DFT results

[DFT-PBEsol] TiCoSi (Pnma), (100) surface, 12.2 Å film: work function φ = 4.86 eV
[PBE0@PBE] B3 aluminum phosphide(110) surface, 9.7 Å film: calculated band gap E_g = 2.35 eV; vs experiment: bulk AlP (F-43m): band gap 2.42 eV (298 K)